CuMnVO4 in Cmcm
functional: r²SCAN + SOC
MCA constant: 0.067 MJ/m³

HfZrAu6 in Pmm2
functional: r2SCAN
V$_{zz}$ at the Hf nucleus: 1.00 ×10²¹ V/m²
Hf quadrupolar asymmetry parameter η$_{Q}$: 0.85
size of the Hf NMR quadrupolar coupling C$_{Q}$: 81.4 MHz
highest Hf NQR frequency: 16.1 MHz

macedonite (TiPbO$_{3}$), $\mathrm{Nb_{Ti}}$, in the growth that favours it most
functional: r²SCAN with HSE06 band edges
remark: further charges may be stable
E$_{form}$ at the VBM (q = +1): -1.79 eV
E$_{form}$ at the VBM (q = 0): 1.14 eV

VNiIr2 in P4/mmm, 193Ir Mössbauer spectrum
functional: r2SCAN
quadrupolar splitting for Ir: 1.98 mm/s
V$_{zz}$ at the Ir nucleus: 12.8 ×10²¹ V/m²
Ir quadrupolar asymmetry parameter η$_{Q}$: 0.06

VMgO$_{3}$ in P-1, no. 2
functional: r²SCAN+U shifted to the HSE06 gap
optical absorption edge at 1 μm⁻¹ (direct transitions only): 3.04 eV
theoretical absorption onset relative to the band gap: 0.04 eV
optical absorption edge at 10 μm⁻¹ (direct transitions only): 3.26 eV
α$_{direct}$ at λ = 589 nm: 0.00 per μm
η$_{max}$ of an ideal 0.5 μm thick solar cell (direct transitions only): 3.9 %

CoP$_{3}$ skutterudite, $\mathrm{S_{P}}$
functional: HSE06
acceptor level (0/−) above E$_{v}$: 0.00 eV
acceptor level (0/−) below E$_{c}$: 0.19 eV

AuYSrSi$_{3}$ in Fmmm, no. 69
functional: r2SCAN
V$_{zz}$ at the Au nucleus: 17.0 ×10²¹ V/m²
Au quadrupolar asymmetry parameter η$_{Q}$: 0.04
size of the Au NMR quadrupolar coupling C$_{Q}$: 224 MHz
highest Au NQR frequency: 112 MHz

ZrTe$_{5}$ in Cmcm, no. 63
functional: r²SCAN+rVV10
Zr quadrupolar asymmetry parameter η$_{Q}$: 0.13